Computed values

According to HSE06 hybrid DFT, Mo4VTa5 (space group P4/mmm) has a density of states within about 0.2 eV of the Fermi level of 0.764 states/eV per atom.
According to EV93, the (001) Zn3Tb surface (space group Pnma) (4.9 Å thick film) has a density of states within about 0.2 eV of the Fermi level of 1.523 states/eV per atom, a spin polarisation near the Fermi level of -41.20 % and a largest spin moment on one atom of 5.636 μB.
At the v2-sregTM level, the (110) TcV surface (space group Pm-3m) (6.3 Å thick film) shows a density of states within about 0.2 eV of the Fermi level of 0.893 states/eV per atom.
According to r2SCAN meta-GGA, the (111) surface of Sc2Rh6B (space group Fm-3m) (18.3 Å film) has a density of states within about 0.2 eV of the Fermi level of 0.768 states/eV per atom.
At the r2SCAN+SOC level, Zn2Au4LaMg (space group R-3m) shows a density of states within about 0.2 eV of the Fermi level of 0.421 states/eV per atom.
At the v2-sregTM level, the (110) RhMg2 surface (space group I4/mmm) (6.7 Å thick film) shows a density of states within about 0.2 eV of the Fermi level of 0.473 states/eV per atom.
At the DFT-LDA level, LaC8 (space group P6/mmm) shows a density of states within about 0.2 eV of the Fermi level of 0.192 states/eV per atom.
At the DFT (PBEsol) level, the (100) Ag3Co5 surface (space group Imm2) (3.9 Å thick film) shows a density of states within about 0.2 eV of the Fermi level of 1.141 states/eV per atom, a spin polarisation near the Fermi level of -77.32 % and a largest spin moment on one atom of 1.918 μB.
At the DFT (PBEsol) level, the (100) Al5Zn2Ba surface (space group Immm) (8.5 Å thick film) shows a density of states within about 0.2 eV of the Fermi level of 0.362 states/eV per atom.
According to DFT (PBEsol), a (10-10)-oriented film of Al6Cu3Sr2 (thickness t ≈ 13 Å (ordered-cell indices)) has a density of states within about 0.2 eV of the Fermi level of 0.380 states/eV per atom.
At the DFT (PBEsol) level, Sc4Te4Se (space group C2/m) shows a density of states within about 0.2 eV of the Fermi level of 0.426 states/eV per atom, a shear modulus (Hill average) of 36.94 GPa, a Young's modulus (Hill average) of 90.19 GPa, a Poisson's ratio (Hill average) of 0.221, a longitudinal speed of sound in a polycrystal of 4.267 km/s and a transverse speed of sound in a polycrystal of 2.555 km/s.
At the HSE06 hybrid DFT level, a (001)-oriented film of InY5Te4 (slab thickness of about 9 Å, indexed in the ordered cell, In atoms nearest the surface replaced with Al) shows a density of states within about 0.2 eV of the Fermi level of 0.314 states/eV per atom.
At the HSE06 hybrid DFT level, the (110) surface of MnCo3Ga4 (space group P4/mmm) (3.9 Å film) shows a density of states within about 0.2 eV of the Fermi level of 0.213 states/eV per atom, a spin polarisation near the Fermi level of 7.75 % and a largest spin moment on one atom of 4.161 μB.
According to DFT-LDA, the (11-20) In2AgNi2 surface (space group P3m1) (4.3 Å thick film) (remark: doubtful) has a density of states within about 0.2 eV of the Fermi level of 0.713 states/eV per atom.
According to DFT-LDA, a (100) film of MgScHf (about 8 Å thick, with In for the outermost Mg) has a density of states within about 0.2 eV of the Fermi level of 1.148 states/eV per atom.
At the HSE06 hybrid DFT level, the (010) Zn2Ir3Fe surface (space group Cmmm) (12.7 Å thick film) shows a density of states within about 0.2 eV of the Fermi level of 0.344 states/eV per atom, a spin polarisation near the Fermi level of -4.04 % and a largest spin moment on one atom of 3.683 μB.
At the DFT (PBEsol) level, the (101) surface of TaNb4Ga3 (space group I4/mcm) (6.8 Å film) (remark: doubtful: the average over energy may be far from the value at the Fermi level itself, and can even change the other way) shows a density of states within about 0.2 eV of the Fermi level of 0.932 states/eV per atom.
At the DFT-LDA level, BiIn3Ba (space group I4mm) shows a density of states within about 0.2 eV of the Fermi level of 0.458 states/eV per atom.
At the rVV10 level, the (100) surface of CaRhSiN (space group P4/nmm) (3.9 Å film) (remark: doubtful) shows a density of states within about 0.2 eV of the Fermi level of 0.222 states/eV per atom.
According to r2SCAN+SOC, the (110) surface of MgAuIn (space group F-43m) (9.1 Å film) has a density of states within about 0.2 eV of the Fermi level of 0.361 states/eV per atom.
At the r2SCAN meta-GGA level, the (100) AgAu4Pd4 surface (space group I4/mmm) (12.7 Å thick film) shows a density of states within about 0.2 eV of the Fermi level of 0.634 states/eV per atom.
According to r2SCAN+SOC, the (100) CuIr8 surface (space group I4/mmm) (8.1 Å thick film) has a density of states within about 0.2 eV of the Fermi level of 1.189 states/eV per atom.
At the r2SCAN+rVV10 level, the (110) VMoTa4C6 surface (space group C2/m) (8.8 Å thick film) shows a density of states within about 0.2 eV of the Fermi level of 0.464 states/eV per atom.
According to SOGGA, a (110)-oriented film of Zn4AgLa5 (~8 Å thick, outermost Ag replaced by Li) has a density of states within about 0.2 eV of the Fermi level of 1.030 states/eV per atom.